Calculated properties

- amorphous In-Ga oxide (In:Ga = 3:1), O atom (bonded to 1 In and 2 Ga; 3.54 Å from the defect) at interstitial H (charge +1; as a hydroxyl; nearest metals In at 2.4 Å, Ga at 2.7 Å, In at 2.7 Å, In at 2.8 Å and In at 2.9 Å): DFT-r2SCAN (remark: not checked against measurements; a learned potential made the glass; without the cell's charged background, about 0.2 eV higher per unit of positive charge; with the core hole its sign may differ) initial-state ΔBE(O 1s) vs. the O mean in the defect-free film 0.15 eV, change in the atom's initial-state O 1s binding energy on introducing the defect 0.44 eV
- low-density a-InGaZnO4 (ρ = 5.53 g/cm³), O atom (bonded to 1 In, 1 Ga and 2 Zn; 3.14 Å from the defect) at an O vacancy holding one H (charge -1; as H on metal; the missing O was bonded to 2 In and 1 Zn; nearest metals Zn at 1.7 Å, In at 1.7 Å, In at 2.3 Å, Zn at 3.2 Å and In at 3.3 Å): DFT-r2SCAN (remark: not checked against measurements; a learned potential made the glass; metals trap two of the electrons, and in HSE06 such forms are almost never as stable as charge +1; without the cell's charged background, about 0.2 eV higher per unit of positive charge; with the core hole its sign may differ) initial-state ΔBE(O 1s) vs. the O mean in the defect-free film 0.08 eV, change in the atom's initial-state O 1s binding energy on introducing the defect -0.12 eV
- amorphous In-Ga-Zn oxide (In:Ga:Zn = 4:1:1), O atom (bonded to 3 In and 1 Zn; 3.04 Å from the defect) at interstitial H (charge +1; as a hydroxyl; nearest metals Zn at 2.3 Å, In at 2.6 Å, Ga at 2.7 Å, In at 2.7 Å and In at 2.9 Å): DFT-r2SCAN (remark: not checked against measurements; a learned potential made the glass; includes a lasting rearrangement of the glass; without the cell's charged background, about 0.2 eV higher per unit of positive charge; with the core hole its sign may differ) initial-state ΔBE(O 1s) vs. the O mean in the defect-free film 0.47 eV, change in the atom's initial-state O 1s binding energy on introducing the defect 0.67 eV
- amorphous In-Ga-Zn oxide (In:Ga:Zn = 3:1:1), O atom (bonded to 2 In and 2 Zn; 2.84 Å from the defect) at an O vacancy (charge 0; the missing O was bonded to 1 In and 2 Ga; nearest metals Ga at 1.6 Å, In at 1.7 Å, Ga at 2.4 Å, Zn at 2.6 Å and In at 3.4 Å): DFT-r2SCAN (remark: not checked against measurements; a learned potential made the glass; with the core hole its sign may differ) initial-state ΔBE(O 1s) vs. the O mean in the defect-free film 0.60 eV, change in the atom's initial-state O 1s binding energy on introducing the defect 0.07 eV